formula; space group; case; method; result
Fe2InCl8; Cm; -; r2SCAN+U+rVV10; volume 26 Å^3/atom
L12-ordered Au3Cu; -; -; DFT-r2SCAN; NN Cu–Au separation 2.84 Å
HfPd2Te3; P21/m, no. 11; -; r2SCAN+rVV10; "number of electrons in occupied 5p states per Te atom 4.2; band center ε_5p − EF of occupied Te states -2.87 eV"
PtCa2O4; Pbam, no. 55; -; r2SCAN shifted to the HSE06 gap; "n (E ∥ a, λ = 589 nm) 2.15; refractive index along the b axis at 589 nm 2.15; refractive index nc at 589 nm 2.34"
CoLaAs2; P4/nmm, no. 129; -; DFT-r2SCAN; "average atomic basin volume of lanthanum from Bader analysis 21.6 Å³; average atomic basin volume of cobalt from Bader analysis 12.6 Å³; average atomic basin volume of arsenic from Bader analysis 23.4 Å³"
GaNa2KI4; P2/m, no. 10; -; r2SCAN+rVV10; volume 36 Å^3/atom
Zn9Mg2Sr3; Immm, no. 71; -; DFT-r2SCAN; "average atomic basin volume of strontium from Bader analysis 19.3 Å³; average atomic basin volume of magnesium from Bader analysis 8.0 Å³; average atomic basin volume of zinc from Bader analysis 24.4 Å³"
AlCo5Sc4; P4/mmm, no. 123; -; DFT-r2SCAN; maximum sphere-projected spin moment 1.12 μ_B
Ga8Pd3Ba3; Immm, no. 71; -; DFT-r2SCAN; electronic density of states at the Fermi level N(EF) 0.26 per eV per atom
Ru4La2Ge3P; P4mm, no. 99; -; DFT-r2SCAN; "second-order elastic constant C11 243 GPa; second-order elastic constant C12 106 GPa; second-order elastic constant C13 74.4 GPa; second-order elastic constant C33 159 GPa; second-order elastic constant C44 71.5 GPa; second-order elastic constant C66 105 GPa"
ordered W0.75Mo0.25Mn2; P3m1, no. 156; -; DFT-r2SCAN; "smallest manganese–manganese separation d_min 2.33 Å; NN W–Mn separation 2.79 Å; NN Mo–Mn separation 2.80 Å"
MnBi2F12; P1, no. 1; -; r2SCAN+U; "number of electrons in occupied 2p states per F atom 5.5; normalized first moment of the occupied F 2p projected density of states about the VBM -2.14 eV"
Cd2GeI6; R-3m, no. 166; -; r2SCAN+rVV10; normalized first moment of the occupied I 5p projected density of states about the VBM -2.02 eV
La4Sb2AsP; P2/m; 121Sb Mössbauer spectrum; r2SCAN+rVV10; average isomer shift relative to InSb 0.99 mm/s
ordered Bi2Te1.5Se1.5; Cm, no. 8; -; HSE06 with spin–orbit coupling; "largest principal hole effective mass 0.84 m0; m*_DOS,h 0.63 m0; VB effective density of states at 300 K 1.3e+19 per cm³"
C14H8CuF4N4O4; P-1, no. 2; -; r2SCAN+rVV10; "average partial charge on copper by Bader partitioning 1.17 e; average partial charge on carbon by Bader partitioning 0.71 e; average partial charge on oxygen by Bader partitioning -1.23 e; average partial charge on nitrogen by Bader partitioning -1.33 e; average partial charge on hydrogen by Bader partitioning 0.23 e; average partial charge on fluorine by Bader partitioning -0.68 e"
RuAg2F6; P42/mnm, no. 136; -; DFT-r2SCAN; electron eff. mass (ab plane) 11 m0
Ra4Ni3CoS8; Amm2; -; DFT-r2SCAN; calculated band gap in the presence of spin-orbit coupling 0.00 eV
Sr11Os4O24; I41/a; -; DFT-r2SCAN; "energy above the convex hull 0.0 meV atom⁻¹; cohesive energy 5.49 eV per atom; density ρ 6.39 g/cm³; E_form (SOC) -2.405 eV per atom"
YbPd5Ga2; I4/mmm; -; DFT-r2SCAN; "average atomic basin volume of ytterbium from Bader analysis 14.0 Å³; average atomic basin volume of palladium from Bader analysis 17.9 Å³; average atomic basin volume of gallium from Bader analysis 11.3 Å³"
Pt6Sr2SiP; R-3m, no. 166; -; DFT-r2SCAN; "σ_abs/V for a small spherical nanoparticle in water at λ = 400–700 nm 17 μm²/μm³; σ_abs/V for a small spherical nanoparticle in water at λ = 700–1350 nm 6.8 μm²/μm³"
C4H12Co2N2O8P2; P-1, no. 2; -; r2SCAN+U+rVV10 shifted to the HSE06 gap; "n(589 nm) at 30° from the b axis 1.64; principal index of refraction at λ = 589 nm with vibration direction 46° from c 1.66; index of refraction at 18° to the a-axis for a wavelength of 589 nm 1.67"
stannite HgCu2GeS4; I-42m, no. 121; -; DFT-r2SCAN; "Ge quadrupolar coupling constant CQ (absolute value) 5.13 MHz; highest Ge NQR frequency 0.855 MHz; electric field gradient Vzz at S 11.1 ×10²¹ V/m²; electric field gradient asymmetry η at the sulfur nucleus 0.51; S quadrupolar coupling constant CQ (absolute value) 18.6 MHz; highest S NQR frequency 9.69 MHz"
BaCoSe2O6; C2/c, no. 15; -; r2SCAN+U; "hydrostatic pressure coefficient of the energy gap 35.8 meV/GPa; calculated band gap volume deformation potential -1.18 eV; calculated V(∂Eg^dir/∂V) -1.18 eV; volume dependence of the magnetic moment, ∂ln m/∂ln V -0.01; bulk modulus 33.0 GPa"